First-principles data

[r2SCAN ΔSCF] monoclinic HfO2 (P21/c), Lu on Hf's site next to Si on Hf's site, charge -1, atom: O with 1 Si at 1.63 Å, 1 Hf at 2.04 Å and 1 Lu at 2.25 Å, 1.6 Å from the defect (remark: such values missed their lab check): ΔEB(O 1s) relative to the same site in the perfect lattice = 0.66 eV, O 1s binding energy minus its site-averaged value in the defect-free lattice = 0.41 eV, initial-state O 1s binding-energy shift with respect to the corresponding site in the pristine crystal = 0.13 eV, core-hole screening component of the oxygen 1s XPS chemical shift vs. the same crystallographic site in the defect-free crystal = 0.53 eV
[DD-PBE0 on HSE06 geometries] wurtzite aluminum nitride, (Sc_Al–Ti_Al) defect complex, charge 0, spin 1/2, about Cs symmetry, nucleus: Sc with 4 N at 2.03 to 2.09 Å, part of the defect, 3.12 Å from the atom with the most spin: local spin population from Voronoi analysis = 0.031 electrons